First-principles data

According to PBEsol (partly with r²SCAN force constants) + T-matrix and Boltzmann transport, a lead atom occupying a gallium lattice site (Pb(Ga)) in GaN (defect charge -1, concentration 1e20 cm⁻³, carrier-phonon scattering not included) (remark: the same calculation in r2SCAN missed its lab check on dopants that give free carriers; the defect's scattering is probably a little low) has a mean phonon-defect scattering rate (1 THz) of 0.73 ns⁻¹, a mean phonon-defect scattering rate (1.5 THz) of 13 ns⁻¹, a mean phonon-defect scattering rate (2 THz) of 430 ns⁻¹, a mean phonon-defect scattering rate (3 THz) of 48 ns⁻¹, a mean phonon-defect scattering rate (4 THz) of 63 ns⁻¹ and a mean phonon-defect scattering rate (6 THz) of 73 ns⁻¹.
At the HSE06 (partly with r²SCAN force constants) + T-matrix and Boltzmann transport level, K on Zn's site in wurtzite ZnO [P63mc] (charge -1, no free-carrier scattering, 1e20 defects/cm³) (remark: the same calculation in r2SCAN missed its lab check on dopants that give free carriers; the defect's scattering is probably a little low; the longest shear waves are probably too slow) shows a mean phonon-defect scattering rate (0.5 THz) of 0.095 ns⁻¹ and a mean phonon-defect scattering rate (1 THz) of 1.2 ns⁻¹.
According to PBEsol (partly with r²SCAN force constants) + T-matrix and Boltzmann transport, interstitial Cl in zinc-blende GaAs [F-43m] (charge +1, no free-carrier scattering, 1e20 defects/cm³) (remark: the same calculation in r2SCAN missed its lab check on dopants that give free carriers; the defect's scattering is probably a little low; from a small supercell, whose images affect the defect strongly; rough, as an atom is too loosely held to be harmonic) has a mean phonon-defect scattering rate (0.5 THz) of 0.044 ns⁻¹, a mean phonon-defect scattering rate (1 THz) of 7.2 ns⁻¹, a mean phonon-defect scattering rate (1.5 THz) of 28 ns⁻¹, a mean phonon-defect scattering rate (2 THz) of 66 ns⁻¹, a mean phonon-defect scattering rate (3 THz) of 59 ns⁻¹ and a mean phonon-defect scattering rate (4 THz) of 22 ns⁻¹.
At the PBEsol (partly with r²SCAN force constants) + T-matrix and Boltzmann transport level, an iron interstitial (Fe(i)) in diamond (C) (defect charge +2, concentration 1e20 cm⁻³, carrier-phonon scattering not included) (remark: the same calculation in r2SCAN missed its lab check on dopants that give free carriers; from a small supercell, whose images affect the defect strongly) shows a mean phonon-defect scattering rate (4 THz) of 12 ns⁻¹, a mean phonon-defect scattering rate (6 THz) of 640 ns⁻¹, a mean phonon-defect scattering rate (8 THz) of 220 ns⁻¹, a mean phonon-defect scattering rate (12 THz) of 310 ns⁻¹, a mean phonon-defect scattering rate (16 THz) of 220 ns⁻¹ and a mean phonon-defect scattering rate (24 THz) of 200 ns⁻¹.
According to HSE06 (partly with r²SCAN force constants) + T-matrix and Boltzmann transport, interstitial Ta in diamond cubic Si [Fd-3m] (charge +2, 3 unpaired electrons, no free-carrier scattering, 1e20 defects/cm³) (remark: the same calculation in r2SCAN missed its lab check on dopants that give free carriers; leaves out scattering by the defect's spin or reorientation) has a mean phonon-defect scattering rate (1 THz) of 1.3 ns⁻¹, a mean phonon-defect scattering rate (1.5 THz) of 8.9 ns⁻¹, a mean phonon-defect scattering rate (2 THz) of 45 ns⁻¹, a mean phonon-defect scattering rate (3 THz) of 330 ns⁻¹, a mean phonon-defect scattering rate (4 THz) of 180 ns⁻¹ and a mean phonon-defect scattering rate (6 THz) of 180 ns⁻¹.
According to HSE06 (partly with r²SCAN force constants) + T-matrix and Boltzmann transport, a lanthanum atom occupying an indium lattice site (La(In)) in InN (neutral defects at 1e20 cm⁻³) (remark: the same calculation in r2SCAN missed its lab check) has a mean phonon-defect scattering rate (0.5 THz) of 0.040 ns⁻¹, a mean phonon-defect scattering rate (1 THz) of 0.71 ns⁻¹, a mean phonon-defect scattering rate (1.5 THz) of 5.1 ns⁻¹, a mean phonon-defect scattering rate (2 THz) of 41 ns⁻¹, a mean phonon-defect scattering rate (3 THz) of 38 ns⁻¹ and a mean phonon-defect scattering rate (4 THz) of 16 ns⁻¹.
According to r²SCAN + T-matrix and Boltzmann transport, a chromium atom occupying a gallium lattice site (Cr(Ga)) in GaP (q = -1, S = 4/2, without phonon–carrier scattering, n_def = 1×10²⁰ cm⁻³) (remark: this method missed its lab check on dopants that give free carriers; the defect's scattering is probably a little low; leaves out scattering by the defect's spin or reorientation; rough, as its electronic state depends on the k-points) has a mean phonon-defect scattering rate (0.5 THz) of 1.0 ns⁻¹, a mean phonon-defect scattering rate (1 THz) of 76 ns⁻¹, a mean phonon-defect scattering rate (1.5 THz) of 210 ns⁻¹, a mean phonon-defect scattering rate (2 THz) of 140 ns⁻¹ and a mean phonon-defect scattering rate (3 THz) of 65 ns⁻¹.
At the HSE06 (partly with r²SCAN force constants) + T-matrix and Boltzmann transport level, an aluminum interstitial (Al(i)) in β-Ga2O3 (defect charge +3, concentration 1e20 cm⁻³, carrier-phonon scattering not included) (remark: the same calculation in r2SCAN missed its lab check on dopants that give free carriers; the defect's scattering is probably a little low) shows a mean phonon-defect scattering rate (1.5 THz) of 27 ns⁻¹, a mean phonon-defect scattering rate (2 THz) of 120 ns⁻¹, a mean phonon-defect scattering rate (3 THz) of 240 ns⁻¹, a mean phonon-defect scattering rate (4 THz) of 180 ns⁻¹ and a mean phonon-defect scattering rate (6 THz) of 180 ns⁻¹.
According to PBEsol (partly with r²SCAN force constants) + T-matrix and Boltzmann transport, an arsenic atom occupying a nitrogen lattice site (As(N)) in β-Si3N4 (N(6h) site, charge -2, As displaced off the lattice site, without free-carrier scattering, 1e20 cm⁻³ defects) (remark: the same calculation in r2SCAN missed its lab check on dopants that give free carriers; the defect's scattering is probably a little low; this method makes the pure crystal's conductivity far too high) has a mean phonon-defect scattering rate (2 THz) of 3.3 ns⁻¹, a mean phonon-defect scattering rate (3 THz) of 140 ns⁻¹, a mean phonon-defect scattering rate (4 THz) of 120 ns⁻¹, a mean phonon-defect scattering rate (6 THz) of 200 ns⁻¹, a mean phonon-defect scattering rate (8 THz) of 230 ns⁻¹ and a mean phonon-defect scattering rate (12 THz) of 220 ns⁻¹.
According to HSE06 (partly with r²SCAN force constants) + T-matrix and Boltzmann transport, a cobalt atom occupying a germanium lattice site (Co(Ge)) in zinc-blende Ge0.5Si0.5 (ordered model, charge q = 0, spin moment 1 μB per defect, n_def = 1×10²⁰ cm⁻³) (remark: the same calculation in r2SCAN missed its lab check; leaves out scattering by the defect's spin or reorientation; rough, as its electronic state depends on the k-points; the real, disordered material conducts heat much less well) has a mean phonon-defect scattering rate (0.5 THz) of 0.29 ns⁻¹, a mean phonon-defect scattering rate (1 THz) of 8.1 ns⁻¹, a mean phonon-defect scattering rate (1.5 THz) of 170 ns⁻¹, a mean phonon-defect scattering rate (2 THz) of 180 ns⁻¹, a mean phonon-defect scattering rate (3 THz) of 68 ns⁻¹ and a mean phonon-defect scattering rate (4 THz) of 66 ns⁻¹.